monoclinic Ag<sub>6</sub>BiO<sub>8</sub>(CO<sub>3</sub>) (space group Cc, #9) by r2SCAN => atomic volume 13.1 Å³/atom
rhombohedral TiMo<sub>6</sub>S<sub>14</sub>Cl<sub>12</sub> (space group R-3m, #166) by r²SCAN+D4 => atomic volume 24.3 Å³/atom